First-principles data

1. HfZrO4 (space group Pc), Rh substitutional on Hf (Rh_Hf), net spin 1 μB at charge -2 and 0 μB at charge -3, in a metastable form at charge -2: DFT (r2SCAN) mass-weighted displacement ΔQ between the charge states (-2/-3) 3.20 amu^½ Å, largest displacement of an atom between the charge states (-2/-3) 0.44 Å
2. wurtzite-phase Zn0.67Mg0.33O (0001) layer between two grounded Ir-terminated IrAl (001) contacts, 8 cation planes thick, ordered alloy with zigzag chains of the rarer cation, CsCl-type IrAl strained to fit the film, abrupt single-domain model: PBEsol on r²SCAN+rVV10 geometries (remark: not checked against measurements; the electrode is strained by up to 6.2%; a band edge is near the Fermi level in r2SCAN+rVV10, so carriers may spill into the film) out-of-plane electric field in the film (negative if it opposes the polarization) 4.0 MV/cm
3. amorphous InZnO_x (In/Zn = 5/1), O atom (neighbours In at 2.04 Å (which has 5 O), In at 2.08 Å (5 O), In at 2.20 Å (6 O)), defect-free, quenched sample 5, 1 eV broadening, energy scale calibrated to ZnO's measured peak: LAK with a full core hole on r²SCAN geometries (remark: not checked against measurements; a learned potential made the glass) peak cross-section of the O K-edge absorption (1st of 5 peaks) 0.78 Mb, peak cross-section of the O K-edge absorption (2nd of 5 peaks) 0.70 Mb, peak cross-section of the O K-edge absorption (3rd of 5 peaks) 0.66 Mb, peak cross-section of the O K-edge absorption (4th of 5 peaks) 0.46 Mb, peak cross-section of the O K-edge absorption (5th of 5 peaks) 0.37 Mb
4. W substituting for Ti at the coincidence interface of C54 TiSi2(001) with Ru(0001), one solute atom per 0.79 nm², matched at 1:3 surface cells, rotated by 29.9°, Ru strained by 2% and 1.4%, with a the shortest axis and c the longest: DFT (r2SCAN) (remark: not checked against measurements; an idealized interface, with no sites tried inside the Ru) segregation energy from a substitutional site in bulk TiSi2 (negative if bound) (most stable site) 0.10 eV
5. Ge(100)-(2×1), with one H on each dimer atom, etch step (*Ge)2(*GeH)Ge(OH) + HF(g) → (*Ge)(*GeH)GeF(OH) + *GeH (HF breaking the Ge-Ge back bond), 1.28 nm² cell: r²SCAN+rVV10 zero-point correction to the activation barrier (from the adsorbed state) -0.14 eV, zero-point correction to the transition-state energy (relative to the separated reactants) -0.05 eV, zero-point correction to the adsorption energy before reaction 0.09 eV, zero-point correction to the reaction energy (from the separated reactants to the product) 0.00 eV
6. MoSi2 (space group I4/mmm), randomly placed Mo atoms on Si sites, 3.2 per 100 lattice sites, or 5% of the Si sites, begun with parallel moments: LDA on PBEsol geometries (remark: relaxed without spin) mean size of an atom's magnetic moment 0.00 μB, largest size of an atom's magnetic moment 0.00 μB
7. amorphous InZnO_x (In/Zn = 1/3), In atom (bonded to 5 O; to 6 O without the defect; 2.12 Å from the defect) at an O vacancy with one H 2.5 Å away (charge -1; as H on metal; the missing O was bonded to 1 In and 3 Zn; the metals nearest to the vacant site are Zn at 1.5 Å, Zn at 1.7 Å, In at 2.1 Å, Zn at 2.1 Å and Zn at 3.1 Å): DFT (r2SCAN) (remark: not checked against measurements; a learned potential made the glass; it may ionize in a larger cell; metals trap two of the electrons, and in HSE06 such forms are almost never as stable as charge +1; without the cell's charged background, about 0.2 eV higher per unit of positive charge; with the core hole its sign may differ) initial-state In 1s binding-energy shift (relative to its element's mean in the defect-free film) 0.29 eV, initial-state In 1s binding-energy shift (relative to the same atom without the defect) 0.28 eV
8. hydrogenated a-C containing 36 atom % H (C96H54 supercell), reaction C=C + HBr → C(Br)-CH of one molecule with one C=C bond, at one 1.34 Å bond picked as typical, with the attacked C bonded to 1 H and 2 C, and the double bond's other C to 3 C at angles of 113° and 127° to the bond, with the molecule beside it, before it reacts: r²SCAN+rVV10 (remark: the glass is a bond-switching model) distance from the attacked C to the double bond's other C 1.34 Å, distance from the attacked C to the molecule's Br 4.09 Å, distance from the molecule's Br to the transferred H 1.45 Å, distance from the double bond's other C to the transferred H 2.68 Å
9. AlN, B–N defect pair (B_Al–N_i), charge -1, Cs symmetry, local vibrational mode: the 2nd highest of 3: DFT (r2SCAN) harmonic wavenumber 983 cm-1, harmonic wavenumber (¹⁰B in place of ¹¹B at the defect's B) 992 cm-1, harmonic wavenumber (¹⁵N in place of ¹⁴N at the defect's N) 975 cm-1, harmonic wavenumber (¹⁵N in place of ¹⁴N at an N 1.49 Å from the defect's N) 970 cm-1
10. bixbyite Y<sub>2</sub>O<sub>3</sub>, Y-site Mn, charge -1, spin 5/2, on the Y site with 6 O at a mean 2.28 Å, about S6 symmetry, nucleus: Mn with 6 O at 2.30 Å, part of the defect and with the most spin: r²SCAN on HSE06 geometries (remark: not checked against measurements) quadrupole coupling eQVzz/h of ⁵⁵Mn 28.6 MHz
11. rhombohedral YOF, Rh substitutional on Y (Rh_Y): DD-RSH-CAM (remark: less sure for a partly filled d or f shell; the host's gap may be too wide) transition level above valence band (-1/-2) 5.14 eV, transition level below conduction band (-1/-2) 3.38 eV
12. GaN, Mg–Si defect pair (Mg_Ga–Si_Ga), charge 0, C1 symmetry, local vibrational mode: the 3rd highest of 9, mainly a stretch of N-Si: HSE06 at r²SCAN's lattice (remark: may lie within the host's longitudinal optical band) harmonic wavenumber 774 cm-1
13. As vacancy near where Al2O3 meets the cation-terminated (001) face of In0.5Ga0.5As, 7.9 Å into the In0.5Ga0.5As from interface 1, the upper cation-terminated (001) face of In0.5Ga0.5As against Al2O3, at a site bonded to 2 Ga + 2 In: hybrid DFT (HSE06) (remark: one site in one model; one charge is only metastable; the defect moves or rebonds away from this site; not converged with the cell's size; this method missed its lab check; includes rebonding) mass-weighted displacement ΔQ between the charge states (-1/-3) 13.8 amu^½ Å
14. Ga-doped wurtzite Zn0.67Mg0.33O with Ga on 8.33% of cation sites and charge-compensating vacancies on 4.17% of cation sites, stress-free, one quasi-random Zn26Mg16Ga4O48 cell: DFT (r2SCAN) (remark: not checked against measurements) lattice constant a 3.251 Å, lattice constant c 5.115 Å
15. the aqueous cleavage of the Si-O bond of SiF2-O in the ring SiF2O(SiH2O)3 (a cluster model of SiO2) by H3PO4, 3 further explicit waters, etchant at 1 mol/L, an alternative to the lowest path found, associative path: PBE0-D3(BJ)/SMD//B3LYP-D4 (remark: this method missed its lab check) Gibbs energy barrier at 25 °C (largest rise from the reactants or any minimum reached first) 53.6 kJ/mol
16. anatase TiO2, Al–H defect pair (Al_Ti–H_i), charge +1, spin 1/2, about Cs symmetry, nucleus: Al with 6 O at 1.84 to 1.98 Å, part of the defect, 1.92 Å from the atom with the most spin: r²SCAN on HSE06 geometries (remark: a lower, rearranged state exists) quadrupole coupling eQVzz/h of ²⁷Al -3.13 MHz, net spin on the atom (in its Voronoi cell) -0.008 electrons
17. single Nb adatom on uncoated NiAl(110): rev-vdW-DF2 (remark: the same calculation in r2SCAN+rVV10 missed its lab check on metal adatoms) adsorption energy from the free atom (negative if bound) -4.816 eV
18. interstitial Ga near the interface of amorphous HfO2 on amorphous InGaZn4O7, 6.8 Å into the amorphous InGaZn4O7 from interface 1, bonded to 5 O at charge +3: hybrid DFT (HSE06) (remark: one site in one model; the defect moves or rebonds away from this site) net spin moment (charge state +3) 0.00 μB, length of the Ga atom's shortest bond, to O (charge state +3) 1.882 Å, intrinsic atomic orbital (IAO) charge of the Ga atom (charge state +3) 1.05 e
19. low-cristobalite SiO2(101) (single-silanol coverage: 4.9 nm⁻²), band of the antisymmetric C-H stretch of CH3 bonded to N (the higher in wavenumber of 2 such; 2 modes per cell) at the reacting site after the step O-Mo(NMe2)3* → O-MoH(NMe2)2* + MeN=CH2 (earlier: Mo(NMe2)4 binds at O-H and loses NMe2 as HNMe2), 1.6 nm² cell: r²SCAN+rVV10 (remark: such values missed their lab check in r2SCAN+rVV10; the product may have lower forms) harmonic wavenumber of the band's lowest mode 3122 cm-1, harmonic wavenumber of the band's highest mode 3131 cm-1
20. bare Cu(100) surface, ordered monolayer of the carboxylic acid C13H23F3O2 (R-COOH → RCOO* + ½ H2, R = 12,12,12-trifluorododecyl), 4.51 molecules per nm², 2 per cell: rev-vdW-DF2 (remark: this kind of calculation missed its lab check) monolayer thickness (from the uncoated surface's top atom to the molecules', not counting H) 16.5 Å
21. substitutional Nb at the Al site 4.2 Å below the Al/Ru-terminated RuAl(110) surface: RPBE on rescaled rev-vdW-DF2 geometries (remark: the same calculation in rev-vdW-DF2 missed its lab check on pure metals) substitution energy (Nb taken from solid Nb, Al returned to solid Al) -0.18 eV
22. baddeleyite-type HfO2, In–N defect pair (In_Hf–N_O), charge -1, spin 1/2, on the O site with 3 Hf at a mean 2.08 Å, about C1 symmetry: r²SCAN on HSE06 geometries (remark: this charge is never the stable one) net spin on all the Hf atoms -0.01 electrons, net spin on all the In atoms 0.00 electrons, net spin on all the N atoms 0.86 electrons, net spin on all the O atoms 0.14 electrons
23. amorphous InGaO_x (In/Ga = 1/5), In atom (bonded to 5 O; 3.07 Å from the defect) at interstitial H (charge -1; as a hydroxyl; nearest metals Ga at 2.5 Å, In at 2.7 Å, Ga at 2.7 Å, Ga at 2.9 Å and Ga at 2.9 Å): DFT (r2SCAN) (remark: such values missed their lab check, which had only other elements; a learned potential made the glass; metals trap two of the electrons, and in HSE06 such forms are almost never as stable as charge +1; the sign means little, as η is near 1) quadrupole coupling C_Q of ¹¹⁵In 238 MHz, field-gradient asymmetry η 0.90
24. amorphous InGaZnO4 with 6.9 OH/nm², band of the bend of OH bonded to In and Zn (the lower in wavenumber of 2 such; one mode per cell) at the reacting site before the step O-H* + O-SiH2(NHtBu)* → (O)2SiH2* + tBuNH2 (earlier: SiH2(NHtBu)2 binds at O-H and loses NHtBu as tBuNH2), 1.2 nm² cell: r²SCAN+rVV10 (remark: one small patch, and a learned potential made the glass; less sure, as it couples to atoms that were held) share of the named motion in the band 77 %
25. surface reaction SiF_ads + H_ads → HF_ads + Si_ads on Rh(100): harmonic transition-state theory on r²SCAN+rVV10//rev-vdW-DF2 (remark: the same calculation in rev-vdW-DF2 missed its lab check on barriers) log10 of the forward rate constant in s⁻¹ (200 °C, per site at unit coverages) -11.8, log10 of the forward rate constant in s⁻¹ (300 °C, per site at unit coverages) -7.4, log10 of the forward rate constant in s⁻¹ (400 °C, per site at unit coverages) -4.4, log10 of the backward rate constant in s⁻¹ (300 °C, per site at unit coverages) 9.4
26. cubic BN, vanadium substitutional on B, net spin 1 μB at charge +1 and 2 μB at charge 0: DFT (r2SCAN) (remark: this method missed its lab check) transition level above valence band (+1/0) 1.57 eV, transition level below conduction band (+1/0) 3.43 eV
27. rhombohedral Bi2Te3, Na substitutional on Bi (Na_Bi): DD-RSH-CAM distance from the Na atom to its nearest neighbour, Te (charge -2) 3.13 Å, displacement of the Na atom from the lattice site (charge -2) 0.02 Å
28. 4H-SiC (space group P63mc), Al on Si's site next to Cl on C's site, 4H polytype, charge -1, spin 1/2, on the hexagonal site of C and the quasi-cubic site of Si, about C1 symmetry, nucleus: Si with 3 C at 1.83 to 1.84 Å, 1 Cl at 2.47 Å and 1 Si at 2.63 Å, with the most spin: DD-PBE0 on HSE06 geometries (remark: the isotropic part lacks core polarization) isotropic ²⁹Si hyperfine coupling a -120 MHz, axial ²⁹Si hyperfine coupling b (A∥ = a + 2b) -43.8 MHz
29. amorphous InGaZnO_x (In/Ga/Zn molar ratio 1/3/2), O atom (of a hydroxyl; neighbours Ga at 1.88 Å (which has 5 O), In at 2.59 Å (6 O); H at 0.968 Å; 0.97 Å from the defect) at interstitial H (charge +1; as a hydroxyl; nearest metals Ga at 2.4 Å, Zn at 2.6 Å, In at 3.0 Å, Ga at 3.1 Å and Zn at 3.3 Å): r²SCAN with a full core hole (remark: such values missed their lab check; a learned potential made the glass) shift of the onset of the O K-edge absorption (relative to the same atom without the defect) 1.35 eV, shift of the centroid of the O K-edge absorption (relative to the same atom without the defect) 0.67 eV
30. amorphous InGaO_x (In/Ga = 3/1), In atom (bonded to 6 O; 3.84 Å from the defect) at interstitial H (charge +1; as a hydroxyl; nearest metals Ga at 2.5 Å, In at 2.6 Å, In at 2.9 Å, In at 3.0 Å and In at 3.1 Å): LAK on r²SCAN geometries (remark: such values missed their lab check, which had only other elements; a learned potential made the glass) quadrupole coupling C_Q of ¹¹⁵In 227 MHz
31. amorphous In-Ga-Zn oxide (In:Ga:Zn = 1:4:1), O atom (bonded to 1 In, 1 Ga and 1 Zn; 3.44 Å from the defect) at an O vacancy holding one H (charge +1; as H on metal; the missing O was bonded to 2 Ga; nearest metals Ga at 1.8 Å, Ga at 2.4 Å, Zn at 2.7 Å, Ga at 2.9 Å and Zn at 3.0 Å): DFT (r2SCAN) (remark: such values missed their lab check; a learned potential made the glass) quadrupole coupling C_Q of ¹⁷O 5.90 MHz, field-gradient asymmetry η 0.49
32. P21/c ZrO2 with 3.12% of the cations replaced by Ga and 3.12% by V, stress-free, one quasi-random Zr30GaVO64 cell: r²SCAN+rVV10 (remark: not checked against measurements) energy relative to the polar Pca21 phase -30.0 meV per formula unit